{"formula": "InPt2Sn", "sg": "No. 187", "xc": "r²SCAN", "number of 5s electrons per tin atom in filled states": 1.5, "mean energy of the filled tin 5s states measured from the Fermi level [eV]": -7.56, "number of 5p electrons per tin atom in filled states": 2.4, "mean energy of the filled tin 5p states measured from the Fermi level [eV]": -3.84}
{"formula": "Ca5In2P6", "sg": "No. 55", "xc": "r²SCAN", "theoretical band gap [eV]": 0.8}
{"formula": "AlB4CrFe2", "sg": "No. 47", "xc": "r²SCAN", "average volume of chromium atoms by Bader partitioning [Å³]": 7.8, "average volume of iron atoms by Bader partitioning [Å³]": 11.6, "average volume of aluminum atoms by Bader partitioning [Å³]": 6.1, "average volume of boron atoms by Bader partitioning [Å³]": 7.8}
{"formula": "GaMg4Zn", "sg": "No. 166", "xc": "r²SCAN", "Zn-3d N(EF) per eV per Zn atom": 0.003, "Ga-4s N(EF) per eV per Ga atom": 0.040, "Ga-4p N(EF) per eV per Ga atom": 0.90}